| formula | symmetry | case | theory | density of states within about 0.4 eV of the Fermi energy [states/eV per atom] | spin polarization near the Fermi level [%] | maximum site-projected spin moment [Bohr magnetons] |
|---|---|---|---|---|---|---|
| MnFeCoNi2 | Pc | 2 + 2 superlattice | DFT (r2SCAN) | 0.780 | -61.87 | 3.486 |